Li₂AlGa₂As (No. 156), biaxially strained by -1.5% in the (101̄0) plane by PBEsol => volume 18 Å^3/atom